| Crystal | Symmetry | System | Method | Average phonon linewidth as a percentage of frequency at 300 K from a BTE calculation at the HSE06 level [%] | Coherence fraction κ$_C$/κ$_L$ at 300 K (HSE06, BTE) [%] |
|---|---|---|---|---|---|
| CrOF | No. 59 | temperature: 300 | Boltzmann equation in the hybrid HSE06+D3 | 0.56 | 0.22 |
| MnV$_2$O$_5$ | No. 63 | temperature: 300 | Boltzmann equation in the hybrid HSE06 | 2.42 | 6.69 |